With transition-state theory on optB88-vdW//r2SCAN+rVV10 (no better than guessing on published processes), we obtain for the initial uptake of bis(cyclopentadienyl)ruthenium after the inhibitor 3-hexyne (100 Pa; a layer with a one-molecule gap in each cell wherever it stays) on clean Ru(0001) vs. amorphous SiO2 with 4.1 OH/nm² (precursor supplied at 10 Pa) (remark: r2SCAN+rVV10 missed its lab check on sticking probabilities; first steps on ideal surfaces, not a film's selectivity; one patch of a glass that a learned potential made; the slab has a lower form; this approach missed its lab check on selectivity; uptake on Ru(0001) is rough) a log10 of the ratio of the uptake rate on Ru(0001) to that on SiO2 at 150 °C of 1.8, a log10 of the ratio of the uptake rate on Ru(0001) to that on SiO2 at 250 °C of 0.6 and a log10 of the ratio of the uptake rate on Ru(0001) to that on SiO2 at 350 °C of -0.3.